{"compound": "Pb2LiCuS2F2", "space_group": "P-4m2", "system": "-1.2% biaxial strain in the (001) plane", "method": "DFT-HSE06", "strain perpendicular to the (001) plane [%]": 1.421}
{"compound": "Ag2CdSnTe4", "space_group": "I-42m, no. 121", "system": "uniaxial [001] strain of -1%", "method": "DFT-PBEsol", "volume per atom [Å³/atom]": 32.8}
{"compound": "KBi2NbO6", "space_group": "R3", "method": "DD-PBE0", "lowest photon energy hν with α ≥ 10 μm⁻¹ [eV]": 4.481, "power reflection coefficient at 589 nm [%]": 15.25, "589 nm refractive index": 2.281, "589 nm extinction coefficient": 0.000, "193 nm refractive index": 2.501, "193 nm extinction coefficient": 1.455}
{"compound": "HfZrC2", "space_group": "P4/mmm", "method": "TPSS", "DOS near EF (about ±0.2 eV) [states/eV per atom]": 0.140}
{"compound": "Mg2Ga", "space_group": "P-62c", "method": "DFT (LDA)", "remark": "doubtful: it includes the strain energy of another functional's geometry", "ΔHf [eV/atom]": -0.14, "expt.": "formation enthalpy = -35.1 kJ/mol (referred to solid Mg and solid Ga)"}
{"compound": "Ca2AgBiS4", "space_group": "P2/m, no. 10", "method": "PET-MAD-S 1.6 (machine-learned potential)", "lowest optical-branch frequency at the BZ center (negative for an imaginary mode) [1/cm]": 20.90}
{"compound": "InAl5SbAs5", "space_group": "P3m1, no. 156", "system": "at 1 GPa", "method": "PBE0", "lowest photon energy hν with α ≥ 10 μm⁻¹ [eV]": 3.678, "power reflection coefficient at 589 nm [%]": 25.33, "589 nm refractive index": 3.026, "589 nm extinction coefficient": 0.003, "193 nm refractive index": 2.137, "193 nm extinction coefficient": 2.933}
{"compound": "PdIn", "space_group": "Pnma, no. 62", "method": "DFT-PBEsol", "DOS near EF (about ±0.4 eV) [states/eV per atom]": 0.374}
{"compound": "Sc2CuAlO5", "space_group": "P3m1, no. 156", "system": "in the unit cell of Sc2CuGaO5", "method": "MS-B86bl", "calculated Eg [eV]": 0.16}
{"compound": "Ba2InSbP", "space_group": "P21/m", "system": "at 2 GPa", "method": "DFT-HSE06", "DOS near EF (about ±0.2 eV) [states/eV per atom]": 0.351}
{"compound": "LiCu7O4", "space_group": "C2/m, no. 12", "method": "vdW-DF-cx", "calculated Eg [eV]": 0.87}
{"compound": "La3Ru2Al3", "space_group": "C2/m, no. 12", "method": "DFT-PBEsol", "volume per atom [Å³/atom]": 22.9}